Calculated properties

When C replacing O near the amorphous SiO2/amorphous InGaZnO4 interface (structural model 2) (d_int = 1.9 Å (in a-InGaZnO4, from interface #1)) is calculated with TASK (remark: one site in one model; one charge is only metastable; the glass itself may hold the carrier; includes a wider rearrangement of the stack; an unsure charge correction; the same calculation in HSE06 missed its lab check), the transition level above valence band of amorphous InGaZnO4 (+6/+4) is 2.56 eV. We ran TASK on Mg on Ga's site with added H near the interface of amorphous HfO2 on amorphous InGaZnO4 (3.1 Å into the amorphous InGaZnO4 from interface 1) (remark: one site in one model; one charge is only metastable; the glass itself may hold the carrier; the same calculation in HSE06 missed its lab check) and found that its transition level above valence band of amorphous InGaZnO4 (+1/0) is -0.63 eV.